DFT results

* CH3C(CH)CH3 adsorbed on the Mo/N-terminated (001) surface of β-Mo2N: rev-vdW-DF2 (remark: some starts fell apart, so it may be short-lived) closest C(ads)–Mo(surf) contact 2.19 angstrom, closest H(ads)–Mo(surf) contact 1.93 angstrom, C–H bond length in the adsorbate 1.20 angstrom, longest intra-adsorbate C-C bond length 1.52 angstrom
* C6H6 adsorbed on Mo(110) precovered with 11.4 O per nm², 1.75 nm² cell: rev-vdW-DF2 (remark: the layer has a lower arrangement that the search missed) closest C(ads)–Mo(surf) contact 2.29 angstrom, longest intra-adsorbate C-C bond length 1.47 angstrom